Simulation summary

Within ωB97M-V/C-PCM//B3LYP-D4, the aqueous Si(OSiH<sub>3</sub>)<sub>3</sub>-OH + HCl reaction (Si–O cleavage, SiO<sub>2</sub> cluster model) (3 further explicit waters, etchant at 1 mol/L, its parts already together, an alternative to the lowest path found, associative path) (remark: this method missed its lab check) is found to have an effective activation Gibbs energy at 25 °C (maximum rise above the lowest preceding minimum, reactants included) of 80.5 kJ/mol.
the aqueous cleavage of the Si-N bond of Si(NH2)2F-NHSiH3 (a cluster model of silicon nitride) by water (3 further explicit waters, in pure water, associative path) was studied in r2SCAN-D4/SMD//B3LYP-D4 (remark: this method missed its lab check; ωB97M-V's Si-N barriers are far below those from measured etch rates), where its effective activation Gibbs energy at 25 °C (maximum rise above the lowest preceding minimum, reactants included) equals 42.6 kJ/mol and its log10(k<sub>Eyring</sub>/s⁻¹) per bond at 25 °C in pure water equals 5.3.